[r²SCAN+rVV10] bare Si0.5Ge0.5(100) slab with surface dimers buckled in a p(2 × 2) pattern, Cl atom (bonded to Ta, and to Si of the surface) of intact adsorbed TaCl5, adsorbate coverage of 0.82 per nm² (remark: one random arrangement of the alloy; partly dissociated, with a bond stretched by over 18%): r(Cl-Ta) = 2.84 Å, Cl–Si(surf) bond length = 2.19 Å, vertical offset Δz from the highest non-H atom of the pre-adsorption surface = 1.6 Å